First-principles data

a-HfO2 (6.7 OH/nm²), band of the Hf-O stretch of OH bonded to Hf (3 modes per cell), 1.2 nm² surface cell by rev-vdW-DF2 (remark: one small patch, and a learned potential made the glass) => mean length of the stretching bonds 2.027 Å
bare cubic TaN(100), distorted, Mo(CO)6 adsorbed, surface cell area 1.54 nm² by transition-state theory on optB88-vdW//r2SCAN+rVV10 (remark: not checked against measurements; a structure isn't fully relaxed; its electronic state is in doubt; the ideal slab's distortion is peculiar to this cell) => Arrhenius activation energy of molecular desorption (250 °C) 3.04 eV, log10 of the rate constant of molecular desorption in s⁻¹ (150 °C) -14.3, log10 of the rate constant of molecular desorption in s⁻¹ (250 °C) -7.3, log10 of the rate constant of molecular desorption in s⁻¹ (350 °C) -2.6, log10 of the rate constant of molecular desorption in s⁻¹ (450 °C) 0.7
bare Ru(0001), loss peak (mostly the antisymmetric deformation of CH3 bonded to Ru and Si) in the infrared difference spectrum (after less before, reacting groups only, field normal to the surface, 20 cm-1 line width) of the step Cl* + SiMe3* → SiMe3Cl (earlier: SiMe3Cl dissociates at its bond to Cl), 1.0 nm² cell by r2SCAN+rVV10 (remark: such values missed their lab check in r2SCAN+rVV10; the product may have lower forms) => harmonic wavenumber 1314 cm-1
α-cristobalite SiO2(101) with 4.9 single silanols per nm², reaction O-H* + CoCp2 → O-Co(C5H5)* + CpH (first ligand exchange), 1.63 nm² cell by HSE06-D3(BJ)//r2SCAN+rVV10 (remark: r2SCAN+rVV10 missed its lab check on barriers; a higher saddle may lie on the way; a spin crossing wasn't calculated; its electronic state is in doubt) => overall barrier (largest rise from any state to a later one, desorption included) 1.18 eV
pristine RuAl(110), N atom (bonded to 2 C and Zr; N-C 1.45 Å, N-Zr 2.12 Å) of intact adsorbed Zr(NMe2)4, surface coverage 1.00 nm⁻² by PBEsol ΔSCF on r2SCAN+rVV10 geometries (remark: not checked against measurements; the hole is probably overscreened in this small cell; a charge-transfer final state, so the main line may lie higher) => core-level N 1s binding-energy shift (relative to N bonded to 2 C and Zr in gaseous Zr(NMe2)4, after adding the adsorbate-free surface's work function) -0.33 eV
B-O bond-breaking reaction of water with the borosilicate glass model B(OH)F-OSi(OH)3 in aqueous solution, associative route in pure H₂O, 3 explicit waters in addition to the reactants by r2SCAN-D4/SMD//B3LYP-D4 (remark: this method missed its lab check; the change with temperature is unreliable) => log10 of the Eyring rate per bond in s⁻¹ (80 °C, in pure water) 7.8, log10 of the Eyring rate per bond in s⁻¹ (160 °C, in pure water) 7.1
the gas-phase reaction AlH(CH3)2 → Al(CH2)(CH3) + H2 by r2SCAN+rVV10//PBE0-D3(BJ) (remark: not checked against measurements) => reaction enthalpy at 298 K 270.8 kJ/mol
a-In–Ga–Zn–O with cation ratio In:Ga:Zn = 2:1:1, O atom (bonded to 3 In and 1 Ga; 2.75 Å from the defect) at an O vacancy (charge 0; the missing O was bonded to 3 In and 1 Zn; nearest metals Zn at 1.8 Å, In at 1.9 Å, In at 2.1 Å, In at 2.2 Å and In at 3.6 Å) by r²SCAN (remark: not checked against measurements; a learned potential made the glass; includes a lasting rearrangement of the glass; with the core hole its sign may differ) => initial-state O 1s binding-energy shift (relative to its element's mean in the defect-free film) 0.20 eV, initial-state O 1s binding-energy shift (relative to the same atom without the defect) -0.14 eV
orthorhombic Si2Ti (Fddd), P interstitial, ground-state site, P source gas: P2 by RPBE on rescaled r2SCAN geometries (remark: not checked against measurements; a lower, broken-up form of the interstitial isn't counted) => solution energy (without zero-point energy) 1.62 eV, solution energy (with zero-point energy from r2SCAN) 1.65 eV
bare W(110), reaction Hf(OtBu)4 → Hf(OtBu)3* + OtBu* (Hf(OtBu)4 = tetrakis(tert-butoxo)hafnium) at a full inhibitor layer of 3-hexyne (bound by hexyne → C6H9* + ½ H2; 3.4 per nm²), less one molecule per cell,, 1.48 nm² cell by rev-vdW-DF2//r2SCAN+rVV10 (remark: not checked against measurements) => transition-state energy (relative to the separated reactants) 1.96 eV, shift of the transition-state energy by the inhibitor (inhibited less uninhibited surface, each at its best site) 4.20 eV, reaction energy (from the separated reactants to the adsorbed products) 0.97 eV
interstitial C at the coincidence interface of NiAl(110) with bcc Ta(110), Γ = 1/0.70 atoms/nm², 2:3 interface supercell, twisted by 0°, Ta lattice strained 0.1% and 0.1% by PBEsol (remark: the same calculation in r2SCAN missed its lab check; an idealized interface, with no sites tried inside the Ta; the conductor would break within itself first) => Rice-Wang change in the work of separation per solute atom (negative if embrittling) (solute on the Ta fracture surface) -0.52 eV
a-CaMgSi2O6, reaction Mg-O + H2O → Mg-OH + H-O of one molecule with one Mg-O bond, at one 2.02 Å bond picked for a low transition state and for a low product, with the attacked Mg bonded to 5 O, and the leaving O to 1 Si, 1 Mg and 1 Ca at angles of 88° and 118° to the bond by rev-vdW-DF2 on r2SCAN+rVV10 geometries (remark: barely checked against measurements; a learned potential made the glass; other bonds change too; probably about 0.2 eV too low, to judge by coupled cluster on molecules; the search is unsure in glasses with a metal; includes the molecule's move from another atom, where it may react more easily; the attacked bond doesn't fully break) => activation barrier (from the molecule's lowest state beside the bond) 0.29 eV
surface-bound Ni(PF3)4 on silicon-terminated NiSi2(111) by rev-vdW-DF2 (remark: this method missed its lab check) => adsorption energy (negative if bound) -0.49 eV, formation energy (against Ni(s), HF(g), PH3(g) and H2(g)) -8.00 eV
CH3C(N)(O)N(ads) → CH3C(N)N(ads) + O(ads) on the Cu(111) surface by RPBE//rev-vdW-DF2 => activation barrier from the adsorbed reactant 0.20 eV
amorphous InGaZnO4 cooled from the melt at 270 K/ps, H atom (neighbours Ga at 1.57 Å (which has 3 O); nearest O at 2.37 and 2.68 Å) at interstitial H (charge -1; as H on metal; nearest metals Ga at 1.6 Å, Ga at 2.3 Å, In at 2.5 Å, Ga at 3.0 Å and Ga at 3.2 Å) by LAK on r2SCAN geometries (remark: such values missed their lab check, which had only other elements; a learned potential made the glass; usually not the lowest form at this charge) => quadrupole coupling C_Q of ²H 0.077 MHz, field-gradient asymmetry η 0.16
Si0.5Ge0.5(001) 2×1 surface with spectator H adatoms away from the reaction site, its in-plane lattice fixed to that of Si (−2.0% strain), reaction SiHCl3(g) → SiHCl2* + Cl* (dissociative adsorption; SiHCl2 goes to the Ge atom and Cl to the Si atom) at the two atoms of one dimer (bare Si and bare Ge), 2.36 nm² supercell by rev-vdW-DF2//r2SCAN+rVV10 (remark: r2SCAN+rVV10 missed its lab check on barriers; a barrierless path may exist; one random arrangement of the alloy) => activation barrier (from the adsorbed state) 0.36 eV, transition-state energy (relative to the separated reactants) -0.05 eV, reverse barrier 1.80 eV, overall barrier (largest rise from any state to a later one) 0.36 eV
the aqueous cleavage of the Si-N bond of Si(NH2)3-NHSiH3 (a cluster model of silicon nitride) by acid hydrolysis with H3O⁺, 3 further explicit waters, etchant at 1 mol/L, associative path by DLPNO-CCSD(T)/CBS//B3LYP-D4 plus ωB97M-V/SMD solvation (remark: this method missed its lab check; the change with temperature is unreliable; probably overstates the barrier, as another protonated group would leave first; another path, with a much lower barrier, may be taken instead; ωB97M-V's Si-N barriers are far below those from measured etch rates) => log10 of the Eyring rate per bond in s⁻¹ (80 °C, 1 mol/L of etchant) 2.1, log10 of the Eyring rate per bond in s⁻¹ (160 °C, 1 mol/L of etchant) 3.9
pair of neutral Ge and La atoms in vacuum, most stable electronic state found, E = 0 for the dissociated atoms by scalar-relativistic LDA (remark: not checked against measurements) => interaction energy (0.3 Å apart) 10507.3 eV, interaction energy (0.35 Å apart) 7116.2 eV, interaction energy (0.4 Å apart) 4911.4 eV, interaction energy (0.45 Å apart) 3443.3 eV, interaction energy (0.5 Å apart) 2496.3 eV, interaction energy (0.6 Å apart) 1407.5 eV
clean (110) surface of molybdenum, reaction [C2H5O]* + HfCl4 → Cl* + [C2H5O]HfCl3 at a full inhibitor layer of ethanol (bound by EtOH → C2H5O* + ½ H2; 5.9 per nm²), less one molecule per cell,, surface cell area 1.54 nm² by rev-vdW-DF2//r2SCAN+rVV10 (remark: not checked against measurements; the reference layer relaxed to a lower form; the top may be a constrained point on the way into the layer) => transition-state energy (relative to the separated reactants) 0.48 eV
interstitial O2 in amorphous In-Zn-O (In:Zn = 1:3), at a void-edge site hosting molecular O2 (S = 1) at q = 0, one O coordinated to Zn at 2.27 Å and the other to no metal by DD-PBE0 (remark: a learned potential made the glass; not checked against measurements, and a related check on crystals missed; one site in one model; includes a lasting rearrangement of the glass) => transition level below conduction band (0/-2) 0.89 eV, transition level below conduction band (-1/-2) 0.52 eV
extra Mo atom in organosilicate glass (SiCOH) with one methyl group to three Si, in charge state +2, EF = (E_VBM + E_CBM)/2, averaged over the most favourable site per cell by DD-PBE0 on r2SCAN geometries (remark: not checked against measurements; the glass is a bond-switching model) => solution energy (against a free Mo atom) -0.98 eV
gaseous V(OEt)4 by ωB97M-V//PBE0-D3(BJ) => ground-state spin multiplicity 2
gaseous Ge(MeCp)2 by PBE0-D3(BJ) => shortest Ge-C distance (centre to ligand) 2.332 Å, longest Ge-C distance (centre to ligand) 2.728 Å, intrinsic atomic orbital charge on the central Ge 0.58 e, Bader charge on the central Ge 0.89 e
CsCl-type CaTl (Pm-3m), r2SCAN structure by HSE06 => product ρλ of resistivity and mean free path (constant mean free path) 11.4 ×10⁻¹⁶ Ω m²
gaseous Ir(CO)3(NO), name: tricarbonyl(nitrosyl)iridium by binary-encounter-Bethe (BEB) theory on Hartree-Fock orbitals with an ωB97M-V threshold (remark: not checked against measurements; Hartree-Fock's electronic state may differ from DFT's) => peak total electron-impact ionization cross section 15.3 Å², electron energy at the peak of the ionization cross section 92 eV
gadolinium-doped tetragonal ZrO2 (space group P42/nmc) with Gd on 6.25% of its cation sites and compensating vacancies on 1.56% of its O sites, lattice-matched to the polar phase's (111) plane under +1% biaxial strain, own minimum-energy orientation, cation disorder from a single Zr30Gd2O63 SQS by r2SCAN+rVV10 (remark: not checked against measurements) => mean optical permittivity 5.02
tetragonal Hf0.5Zr0.5O2 in P42/nmc with La at 3.12% and Y at 3.12% of the cation sites and O vacancies at 1.56% of the O sites for charge neutrality, 0 GPa, Hf15Zr15LaYO63 quasirandom supercell, single configuration by HSE06 (remark: not checked against measurements; the tetragonal cell is distorted, and is tetragonal only on average) => computed band gap (counting any defect levels) 5.79 eV
clean Si(001)-(2×1) surface, band of the Si-Cl stretch of Cl bonded to Si (one mode per cell) at the reacting site after the step SiH3Cl(g) → SiH2Cl* + H* (at the two atoms of one dimer (bare Si and bare Si)), 2.4 nm² surface cell by PBEsol (remark: the product may have lower forms) => harmonic wavenumber 512 cm-1
orthorhombic Al3Ni5 (Cmmm), Al-on-Ni antisite, Wyckoff multiplicity 4, site symmetry ..2/m, a < b by r2SCAN + dilute-defect thermodynamics (remark: not checked against measurements) => effective (Arrhenius) formation energy at 300 °C (stoichiometric crystal) 1.36 eV, effective (Arrhenius) formation energy at 300 °C (0.2 at.% excess Al) 0.93 eV, effective (Arrhenius) formation energy at 300 °C (0.2 at.% excess Ni) 1.79 eV
wurtzite Al0.67Sc0.33N(0001) film sandwiched between Ti-terminated TiC(111) electrodes under short-circuit conditions, 8 cation layers thick, ordered alloy with zigzag minority-cation chains, rocksalt TiC strained to match the film, abrupt interfaces, single domain, layers numbered from the interface the polarization points away from by r2SCAN+rVV10 (remark: not checked against measurements; the electrode is strained by up to 7.1%) => mean cation Bader charge in cation plane 7 2.22 e, mean cation Bader charge in cation plane 8 1.58 e
aqueous cleavage of the Si-O bond of Si(OH)-O at a corner of the prism Si6O9, on the edge between its two triangles, whose other corners bear H (a cluster model of SiO2) by HF with H3O⁺, 1 M pre-complexed etchant, +3 explicit H2O, associative route by ωB97M-V/SMD//B3LYP-D4 (remark: this method missed its lab check) => Gibbs energy barrier at 25 °C (largest rise from the reactants or any minimum reached first) 69.2 kJ/mol, log10 of the Eyring rate per bond in s⁻¹ (25 °C, 1 mol/L of preassociated etchant) 0.7
aqueous half-reaction [Pd(OH)2(H2O)4]²⁺ + 2 H⁺ + 2 e⁻ ⇌ [Pd(H2O)4]²⁺ + 2 H2O by PBE0-D3(BJ)/SMD//B3LYP-D4 with 12 explicit outer waters (remark: the method's mean absolute error on like measurements is 0.19 V; a structure keeps a stray imaginary mode) => standard reduction potential vs SHE 1.63 V